Simulation summary

compound  case  functional  remark  core-level Al 2p binding-energy shift (relative to the mean line inside the amorphous Al2O3 without the defect) [eV]
a-Al2O3-coated a-InGaZnO4  Al atom (bonded to 4 O at 1.70 to 1.79 Å; 2.1 Å from the defect's centre; 0.2 Å into the amorphous InGaZnO4 from the interface) at an O vacancy (charge +2; 0.2 Å into the amorphous InGaZnO4 from the interface) in a stack  HSE06 ΔSCF  atoms' shifts narrowly missed their lab check; one small model of the interface; includes a wider rearrangement of the stack; the frozen core made Al's shifts 12% off in test molecules; the band offset between the layers probably has the wrong sign  -0.49